DFT results

According to DFT (LDA), the (101) face of Co3Ni4Pt (P4/mmm) has a surface formation energy of 2.75 J/m².